DFT results

## ammonium dihydrogen arsenate (space group I$\bar{4}$2d)
r2SCAN results
electron effective mass in the ab plane: 0.52 m0
electron effective mass along c: 0.53 m0

## Ag$_{2}$InSbS$_{4}$ (space group Pmn2$_{1}$)
r2SCAN+rVV10 results
electron effective mass along c: 0.34 m0
electron mass parallel to the a-axis: 0.47 m0
electron effective mass along the b axis: 0.55 m0

## K$_{3}$NpMo$_{2}$O$_{10}$ (potassium neptunium molybdenum oxide) (space group P$\bar{1}$)
r2SCAN results
electron mass parallel to the a-axis: 15 m0

## C$_{6}$H$_{13}$O$_{3}$PSe (space group Cc)
r2SCAN+rVV10 results
electron effective mass at 5° from c*: 2.2 m0
electron effective mass along the b axis: 2.9 m0
electron effective mass along a direction 5° from [100]: 4.8 m0

## RbRa$_{2}$IO$_{6}$ (space group R$\bar{3}$)
r2SCAN results
electron effective mass in the ab plane: 0.47 m0
electron effective mass along c: 0.49 m0

## Zn$_{2}$B$_{2}$O$_{5}$ (space group P$\bar{1}$)
r2SCAN results
electron eff. mass (9° off the (100) normal): 0.39 m0
electron effective mass in a direction tilted 8 degrees from the c axis: 0.47 m0
m$_{e}$* at 10° from the (010) plane normal: 0.49 m0

## C$_{10}$H$_{20}$MoN$_{2}$O$_{2}$ (space group P$\bar{1}$)
r2SCAN+rVV10 results
electron effective mass along a direction 20° from [100]: 26 m0

## Li$_{3}$Tl$_{3}$CdCl$_{8}$ (lithium thallium cadmium chloride) (space group R$\bar{3}$m)
r2SCAN+rVV10 results
electron effective mass in the ab plane: 0.42 m0
electron effective mass along c: 0.50 m0

## ThVO4F (space group C2/m)
r2SCAN results
electron mass parallel to the a-axis: 1.8 m0
electron effective mass along the b axis: 2.2 m0
conduction-band effective mass normal to the (001) plane: 2.9 m0

## K$_{2}$Mo$_{3}$As$_{4}$O$_{20}$ (space group C2/c)
r2SCAN results
electron effective mass along the b axis: 3.6 m0
electron eff. mass (10° off the (100) normal): 5.9 m0
electron effective mass in a direction tilted 10 degrees from the c axis: 16 m0

## Cs2AsS5 (space group P-1)
r2SCAN+rVV10 results
electron effective mass along a direction 24° from [100]: 0.58 m0
electron effective mass m$_{e}$* at 12° to [11$\bar{1}$]: 1.9 m0
electron effective mass at 28° from the b axis: 6.4 m0

## MgCo$_{2}$SbO$_{6}$ (space group R3)
r2SCAN+U results
electron effective mass in the ab plane: 3.8 m0
electron effective mass along c: 2.8 m0

## LaNb$_{3}$O$_{9}$ (lanthanum niobium oxide) (space group P2$_{1}$/m)
r2SCAN results
electron effective mass along the b axis: 0.59 m0
electron effective mass in a direction tilted 7 degrees from the c axis: 1.5 m0
electron eff. mass (7° off the (100) normal): 4.1 m0

## K$_{3}$PtIn$_{3}$O$_{8}$ (potassium platinum indium oxide) (space group R$\bar{3}$m)
r2SCAN results
electron effective mass in the ab plane: 0.74 m0
electron effective mass along c: 1.7 m0

## InPSe2S2 (space group C2)
r2SCAN+rVV10 results
electron effective mass along the b axis: 0.70 m0
electron effective mass along a direction 22° from [100]: 0.97 m0
electron effective mass at 22° from c*: 1.1 m0

## C$_{16}$H$_{39}$NaO$_{6}$Si$_{3}$ (space group R3)
r2SCAN+rVV10 results
electron effective mass in the ab plane: 1.3 m0
electron effective mass along c: 1.2 m0

## Mn$_{2}$ZrSnO$_{6}$ (manganese zirconium tin oxide) (space group R3)
r2SCAN+U results
electron effective mass in the ab plane: 0.37 m0
electron effective mass along c: 0.49 m0

## LiSeF5 (space group Cc)
r2SCAN results
electron effective mass m$_{e}$* at 4° to [101]: 1.4 m0
electron effective mass m$_{e}$* at 18° to [10$\bar{1}$]: 9.3 m0
electron effective mass along the b axis: 23 m0

## SNGS (space group P321)
r2SCAN results
electron effective mass in the ab plane: 8.0 m0
electron effective mass along c: 0.61 m0

## Ag$_{2}$C$_{2}$O$_{5}$ (space group P1)
r2SCAN results
electron effective mass m$_{e}$* at 5° to [11$\bar{1}$]: 0.52 m0
electron effective mass m$_{e}$* at 12° to [1$\bar{1}$0]: 0.54 m0
electron effective mass m$_{e}$* at 12° to [101]: 0.93 m0

## ZrSnSe$_{3}$ (zirconium tin selenide) (space group Pnma)
r2SCAN+rVV10 results
electron effective mass along the b axis: 0.26 m0
electron effective mass along c: 7.9 m0
electron mass parallel to the a-axis: 14 m0

## thallium titanyl phosphate (space group Pna2$_{1}$)
r2SCAN results
electron effective mass along c: 2.8 m0
electron effective mass along the b axis: 6.2 m0
electron mass parallel to the a-axis: 12 m0

## Cm$_{4}$Zr$_{3}$TiO$_{14}$ (space group R$\bar{3}$m)
r2SCAN results
electron effective mass in the ab plane: 1.5 m0
electron effective mass along c: 1.7 m0

## BaO$_{6}$H$_{4}$ (space group P1)
r2SCAN results
electron effective mass m$_{e}$* at 14° to [11$\bar{1}$]: 0.61 m0
electron effective mass m$_{e}$* at 10° to [1$\bar{1}$0]: 1.3 m0
electron effective mass m$_{e}$* at 22° to [111]: 3.0 m0